First-principles data

| Crystal | Symmetry | System | Functional | Remark | Smallest-magnitude principal value of the ¹⁴N hyperfine tensor [MHz] | Intermediate-magnitude principal value of the ¹⁴N hyperfine tensor [MHz] | Principal ¹⁴N hyperfine coupling constant of largest magnitude [MHz] | Core-polarization contribution to the ¹⁴N isotropic hyperfine coupling constant [MHz] |
|---|---|---|---|---|---|---|---|---|
| h-BN | P63/mmc | vacancy of B next to interstitial H, at the measured lattice, charge -1, spin 1/2, about C2v symmetry, nucleus: N with 1 H at 1.02 Å and 2 B at 1.40 Å, 2.7 Å from the atom with the most spin | HSE06 | - | -5.83 | -6.55 | -6.90 | 0.21 |
| wurtzite GaN | P63mc | interstitial Ga, charge +2, spin 1/2, about C3v symmetry, nucleus: N with 5 Ga at 1.95 to 2.23 Å, 1.95 Å from the atom with the most spin, mean of 3 alike | HSE06 | - | 29.7 | 29.7 | 39.8 | -2.76 |
| β-Si3N4 | P63/m | B on Si's site next to P on Si's site, charge +1, spin 1/2, about C1 symmetry, nucleus: N with 3 Si at 1.74 to 1.75 Å, 2.77 Å from the atom with the most spin | HSE06 | - | 2.05 | 2.05 | 19.6 | -5.67 |
| Si2N2O | Cmc21 | vacancy of Si, charge +1, spin 1/2, about C1 symmetry, nucleus: N with 2 N at 1.29 to 1.31 Å, part of the defect, 2.8 Å from the atom with the most spin | HSE06 | the state is in doubt | 0.71 | 0.77 | 1.39 | 0.00 |
| AlN | - | N vacancy (V(N)), charge 0, spin 1/2, about Cs symmetry, nucleus: N with 4 Al at 1.88 to 1.90 Å, 4.82 Å from the atom with the most spin, mean of 2 alike | HSE06 | - | 13.4 | 13.5 | 18.1 | -1.19 |
| m-HfO₂ | - | Al–N defect pair (Al(Hf)–N(O)), charge +1, spin 1/2, on the O site with 3 Hf at a mean 2.08 Å, about C1 symmetry, nucleus: N with 1 O at 1.37 Å, 1 Al at 1.88 Å and 1 Hf at 2.14 Å, part of the defect and with the most spin | HSE06 | this charge is never the stable one | -5.47 | -7.81 | 116 | -41.0 |